Compound & Space group & Case & Method & Result & experiment \\
\hline
marcasite ruthenium diphosphide & - & face: (0 1 0) & a search for surface states (r²SCAN) & computed energy range of the band gap covered by surface states 0.38 eV; computed extent of occupied surface states into the band gap 0.38 eV; computed energy depth to which empty surface states extend into the bandgap 0.00 eV & - \\
hexagonal Rh$_6$CdSi$_3$As & P$\bar{6}$m2, No. 187 & - & DFT (r2SCAN) & density 9.32 g/cm^3; decomposition energy (negative if stable) 51 meV/atom; atomization energy per atom 5.27 eV/atom; total DOS at the Fermi energy 0.34 per eV per atom & - \\
trigonal Zr$_6$N & P$\bar{3}$m1, No. 164 & (11$\bar{2}$1) facet & DFT (r2SCAN) & work function φ 3.19 eV & - \\
trigonal Ho$_2$AuIn$_3$ & P3m1, No. 156 & - & DFT (r2SCAN) & density 9.97 g/cm^3; decomposition energy (negative if stable) 17 meV/atom; total DOS at the Fermi energy 0.15 per eV per atom & - \\
cubic Sr$_3$V$_5$O$_{12}$ & Ia$\bar{3}$d, No. 230 & (100) facet & DFT (r2SCAN) & E$_{surf}$ 0.99 J/m2 & - \\
monoclinic Al$_2$S$_3$ (aluminum sulfide) & Cc, No. 9 & non-spin-polarized & r²SCAN+rVV10 & formation enthalpy -1.25 eV/atom & Al2S3 (P61): formation enthalpy = -172.9 kcal/mol (298 K, combustion microbomb calorimetry) \\
hexagonal RbKTe$_2$ & P$\bar{6}$2m, No. 189 & - & r²SCAN+rVV10 & G 7 GPa; elastic modulus 18 GPa & - \\
monoclinic NbW$_4$ & C2/m, No. 12 & (110) facet & DFT (r2SCAN) & E$_{surf}$ 3.60 J/m2 & - \\